Within LAK on r2SCAN geometries, an In atom (bonded to 5 O; 2.20 Å from the defect) at an O vacancy holding one H (charge -1; as H on metal; the missing O was bonded to 1 In, 1 Ga and 2 Zn; nearest metals Ga at 1.9 Å, In at 2.2 Å, Zn at 2.2 Å, Zn at 2.7 Å and Zn at 3.6 Å) in InGaZnO4 quenched into the amorphous state at 270 K ps⁻¹ (remark: such values missed their lab check, which had only other elements; a learned potential made the glass; it may ionize in a larger cell; metals trap two of the electrons, and in HSE06 such forms are almost never as stable as charge +1) is found to have a quadrupole coupling constant C_Q of ¹¹⁵In of -330 MHz.